DFT results

Q: What does SCAN+rVV10 give for Al3InS6 in #8 (biaxially strained by +1% in the (001) plane)?
A: The strain-induced change in total energy is 1.132 meV atom⁻¹ and the average in-plane stress (tensile positive) is 0.797 GPa.

Q: What does PBEsol give for Mg2Zn3Se4Te in #160 (uniaxial strain ∥ [1-100]: -3.6%)?
A: The strain-induced change in total energy is 6.029 meV atom⁻¹ and the uniaxial stress (tension positive) is -2.077 GPa.

Task: estimate the LDA result for Ag2ZrCl6 in R-3 (+2% biaxial strain in the (0001) plane).
Answer: strain-induced change in total energy 2.275 meV atom⁻¹ and average in-plane stress (tensile positive) 0.777 GPa

Task: estimate the SCAN+rVV10 result for InGaAlN3 in #156 (biaxially strained by -2% in the (11-20) plane).
Answer: strain-induced change in total energy 12.35 meV atom⁻¹ and average in-plane stress (tensile positive) -7.862 GPa

Q: What does PET-MAD-S 1.6 (machine-learned potential) give for rock-salt ScS in Fm-3m (-0.75% uniaxial strain along [001])?
A: The strain-induced change in total energy is 0.746 meV atom⁻¹ and the uniaxial stress (tension positive) is -1.825 GPa.

Task: estimate the r2SCAN+D4 result for Sr2OI2 in Ibam (+2% biaxial strain in the (100) plane).
Answer: strain-induced change in total energy 3.193 meV atom⁻¹ and average in-plane stress (tensile positive) 0.801 GPa

Q: What does PET-OMAD-S (machine-learned potential) give for cubic BaF2 in Fm-3m (-3% biaxial strain in the (001) plane)?
A: The strain-induced change in total energy is 9.974 meV atom⁻¹ and the average in-plane stress (tensile positive) is -2.783 GPa.

Q: What does MACE-MPA-0+D3(BJ) (machine-learned potential) give for Pb3SnO6 in #148 (uniaxial strain ∥ [11-20]: +2%) (remark: doubtful)?
A: The strain-induced change in total energy is -2.190 meV atom⁻¹ and the uniaxial stress (tension positive) is 2.479 GPa.

Q: What does PET-OMAD-S (machine-learned potential) give for aluminium monoxycarbide in #115 (biaxially strained by -1% in the (001) plane)?
A: The strain-induced change in total energy is 0.874 meV atom⁻¹ and the average in-plane stress (tensile positive) is -1.398 GPa.

Task: estimate the PBEsol result for NaHClBr in #8 (+1.5% (100) biaxial strain, out-of-plane dimension fixed).
Answer: strain-induced change in total energy 1.199 meV atom⁻¹ and average in-plane stress (tensile positive) 0.476 GPa

Q: What does PET-OMAD-S (machine-learned potential) give for TiTa4 in #166 (-3.6% (0001) biaxial strain, out-of-plane dimension fixed)?
A: The strain-induced change in total energy is 51.71 meV atom⁻¹ and the average in-plane stress (tensile positive) is -14.35 GPa.

Q: What does MACE-MPA-0 (machine-learned potential) give for C54-titanium disilicide (+2.4% strain along the [100] axis, no transverse cell relaxation)?
A: The strain-induced change in total energy is 6.288 meV atom⁻¹ and the uniaxial stress (tension positive) is 5.952 GPa.

Q: What does SevenNet-l3i5+D3(BJ) (machine-learned potential) give for HfZr2SiC4 in P3m1 (+1.5% biaxial strain in the (11-20) plane)?
A: The strain-induced change in total energy is 4.581 meV atom⁻¹ and the average in-plane stress (tensile positive) is 3.387 GPa.

Q: What does BEEF-vdW give for BiSbV2O8 in #3 (+4.5% (100) biaxial strain, out-of-plane dimension fixed)?
A: The strain-induced change in total energy is 8.385 meV atom⁻¹ and the average in-plane stress (tensile positive) is 1.855 GPa.

Q: What does r²SCAN give for CdZn3Se3Te in Pmm2 (+2.4% uniaxial strain along [010], other dimensions held)?
A: The strain-induced change in total energy is 4.278 meV atom⁻¹ and the uniaxial stress (tension positive) is 2.183 GPa.

Task: estimate the PET-OMat-S+D3(BJ) (machine-learned potential) result for InGaS3 in #36 (+1.5% (010) biaxial strain, out-of-plane dimension fixed).
Answer: strain-induced change in total energy 4.311 meV atom⁻¹ and average in-plane stress (tensile positive) 1.997 GPa

Q: What does BEEF-vdW give for Zn4InGaO7 in #194 (biaxially strained by -1.2% in the (0001) plane)?
A: The strain-induced change in total energy is 3.106 meV atom⁻¹ and the average in-plane stress (tensile positive) is -3.070 GPa.

Q: What does GAM give for dimagnesium silicate in #227 (uniaxial strain ∥ [111]: -3%)?
A: The strain-induced change in total energy is 9.162 meV atom⁻¹ and the uniaxial stress (tension positive) is -9.626 GPa.

Task: estimate the MACE-MPA-0 (machine-learned potential) result for AuGaTe2 in #122 (uniaxial strain ∥ [110]: +1.2%).
Answer: strain-induced change in total energy 0.572 meV atom⁻¹ and uniaxial stress (tension positive) 0.491 GPa

Q: What does PET-OMAD-S (machine-learned potential) give for A15 Nb3Si (+3% (001) biaxial strain, out-of-plane dimension fixed)?
A: The strain-induced change in total energy is 32.50 meV atom⁻¹ and the average in-plane stress (tensile positive) is 10.05 GPa.

Task: estimate the r2SCAN+D3(BJ) result for As4Se3Te3 in Cm (-3% biaxial strain in the (100) plane).
Answer: strain-induced change in total energy 16.57 meV atom⁻¹ and average in-plane stress (tensile positive) -3.637 GPa

Task: estimate the PET-OMAD-S (machine-learned potential) result for CsK3Cl4 in #65 (biaxially strained by +1.5% in the (010) plane).
Answer: strain-induced change in total energy 1.836 meV atom⁻¹ and average in-plane stress (tensile positive) 0.579 GPa

Q: What does AM05 give for HfSiC2 in #26 (biaxially strained by -2.4% in the (001) plane)?
A: The strain-induced change in total energy is 15.67 meV atom⁻¹ and the average in-plane stress (tensile positive) is -7.885 GPa.

Task: estimate the r2SCAN+D3(BJ) result for FrAgCu2Se2 in C2/m (+2% biaxial strain in the (010) plane).
Answer: strain-induced change in total energy 2.607 meV atom⁻¹ and average in-plane stress (tensile positive) 0.643 GPa